Computed values

compound, space group, case, functional, remark, defect formation energy at mid-gap [eV]
chalcopyrite copper thiogallate, #122, "Mg substituting for Ga, at the chemical potential limit most favorable to the defect", r2SCAN with HSE06 band edges, -, -0.01
trigonal TmAcWO6, #149, "Zr substituting for Tm, at the chemical potential limit most favorable to the defect", r2SCAN with HSE06 band edges, further charges may be stable, -1.05